Computed values

transition-state theory on RPBE with r2SCAN+rVV10's prefactor predicts that an isolated platinum adatom on the (110) surface of tungsten subjected to 3% tensile biaxial strain (remark: not checked against measurements) has a single-path hopping rate in the most favorable direction at 25 °C of 1900 s⁻¹, a single-path hopping rate in the most favorable direction at 100 °C of 96000 s⁻¹, a single-path hopping rate in the most favorable direction at 250 °C of 8.6e+06 s⁻¹ and a single-path hopping rate in the most favorable direction at 400 °C of 1e+08 s⁻¹.
DFT (r2SCAN) gives a pair made of Ca at the Ga position and Be at an interstitial site in gallium mononitride (GaN) (charge +1, C1 but nearly Cs symmetry, local vibrational mode: the 8th highest of 9 found about its light atoms, in a phonon gap) (remark: further local modes may be missing) a kinetic energy distribution (KED) fraction for the Be atom in the defect of 0.27, a squared amplitude of the normalised mass-weighted eigenvector on one N atom at a distance of 1.59 Å from the defect Be of 0.21, a squared amplitude of the normalised mass-weighted eigenvector on one N atom at a distance of 1.67 Å from the defect Be of 0.17, a squared amplitude of the normalised mass-weighted eigenvector on one N atom at a distance of 1.68 Å from the defect Be of 0.12, a fraction of the mode's kinetic energy on a nearby Ca atom of 0.06 and a fraction of the mode's kinetic energy on a Ga atom 2.30 Å from the defect's Be atom of 0.05.
DFT (r2SCAN) predicts that a pair made of In at the Ga position and Si at the Ga position in β-gallium sesquioxide (charge +1, on the Ga site with 6 O at 1.94 to 2.07 Å and the Ga site with 4 O at 1.84 to 1.87 Å, atom: In with 6 O at 2.08 to 2.19 Å, part of the defect) has an In Bader charge q (ground state) of 1.98 e.
HISS predicts that an O vacancy with added S near the interface of nitrided SiO2 on the polar faces of 4H-SiC (0.9 Å into the amorphous SiO2 from interface 1, the Si face, (0001), of 4H-SiC against nitrided SiO2) (remark: one site in one model; not checked against measurements) has an energy required to remove the S atom to a free neutral atom at fixed defect charge 0 of 4.86 eV, a binding energy relative to an isolated S atom (positive if bound) with the Fermi level at the 4H-SiC valence band maximum of 3.71 eV, a binding energy relative to an isolated S atom with the Fermi level at midgap of 4H-SiC (positive = bound) of 4.86 eV and a S removal energy referenced to the free atom at EF = Ev + Eg of 4H-SiC (positive if bound) of 4.86 eV.
r2SCAN+rVV10 gives bare m-HfO₂(001) with adsorbed Cl₂ (coverage 0.95 per nm², intact) (remark: partly dissociated, with a bond stretched by over 18%; the surface is metastable, as it has a lower form; at best metastable, as a reacted form is lower in r2SCAN+rVV10; a bond of the surface opens) a shortest bond from adsorbate Cl to surface Hf of 2.58 Å, a shortest bond from adsorbate Cl to surface O of 1.89 Å and a largest adsorption-induced change in Cl-Cl bond length of 0.399 Å.
r2SCAN on HSE06 geometries predicts that a N antisite on the B site in boron nitride (BN) (space group F4̄3m, #216) (charge -1, spin 1/2, about Cs symmetry, nucleus: B with 4 N at 1.54 to 1.56 Å, 4.23 Å from the atom with the most spin, mean of 2 alike) has a ¹¹B quadrupolar coupling constant CQ of 0.17 MHz and a site spin magnetisation (Voronoi-cell integration) of 0.004 electrons.
binary-encounter-Bethe (BEB) theory on G0W0 levels//ωB97X-D3(BJ) predicts that gaseous Hf(SH) (name: (sulfanyl)hafnium) (remark: not checked against measurements) has a maximum of the total ionization cross section σ_ion(E) for electron collisions of 11.4 Å² and an electron ionization (EI) cross-section peak energy of 50 eV.
LAK on r2SCAN geometries gives an O atom (bonded to 2 In and 2 Zn; 2.75 Å from the defect) at interstitial H (charge -1; as H on metal; nearest metals Zn at 1.6 Å, Zn at 1.9 Å, In at 2.2 Å, Zn at 3.0 Å and In at 3.4 Å) in In-Zn-O in the amorphous phase (In:Zn at. ratio 1:2) (remark: such values missed their lab check; a learned potential made the glass; usually not the lowest form at this charge; the sign means little, as η is near 1) a NQCC C_Q for ¹⁷O of -1.36 MHz.
r2SCAN+rVV10 gives a cluster of 6 Sn atoms on the 2×1-reconstructed Si(100) surface with one H adsorbed on each dimer atom (lowest form found, unreacted with the surface) (remark: this method missed its lab check; the intact adatom is only metastable; rests on an intact structure that is metastable against reacting with the surface) a single-atom removal energy, referenced to an isolated adatom on the surface of 2.68 eV.
r2SCAN+rVV10 predicts that the reaction O-H* + O-Cu(hfac)* → (O)2Cu* + Hhfac (later ligand exchange; following O-H* + Cu(hfac)2 → O-Cu(hfac)* + Hhfac; the grafted Cu is bonded to one O and one OH of the surface) on amorphous SiO₂ surface with an OH density of 4.1 nm⁻² (1.45 nm² cell) (remark: one patch of a glass that a learned potential made) has a q_Bader of the reacting H atom at the TS of 0.65 e and a q_Bader of the reacting Cu atom at the TS of 1.28 e.
optB86b-vdW on r2SCAN geometries predicts that Ti migration by the vacancy mechanism in TiSi (space group Pnma) (self-diffusion, axes b < c < a, rich limits set by the pure elements or spontaneous vacancies, ignoring other compounds) (remark: the same calculation in r2SCAN missed its lab check; diffusion in real samples may be far faster) has an activation energy of diffusion with equilibrium vacancies, Ti-rich of 6.72 eV and an activation energy of diffusion with equilibrium vacancies, Si-rich of 5.18 eV.
DFT (r2SCAN) predicts that a Ga atom (bonded to 4 O; to 5 O without the defect; 2.36 Å from the defect) at an O vacancy with one H 2.9 Å away (charge -1; as H on metal; the missing O was bonded to 4 Ga; the metals nearest to the vacant site are Ga at 1.4 Å, Ga at 1.5 Å, Ga at 2.4 Å, Ga at 3.5 Å and Ga at 3.8 Å) in amorphous In-Ga oxide (In:Ga = 1:5) (remark: such values missed their lab check; a learned potential made the glass; metals trap two of the electrons, and in HSE06 such forms are almost never as stable as charge +1) has a ⁷¹Ga QCC (C_Q) of -15.7 MHz and a ηQ of 0.09.